We ran HSE06 on MgAs₂P₂ (space group #14) and found that its calculated VBM–CBM gap is 0.8 eV.

We ran HSE06 on intermetallic BaMg₂InGa (space group #42) and found that its near-Fermi-level density of states (DOS, window half-width ≈ 0.4 eV) is 0.463 states/eV per atom.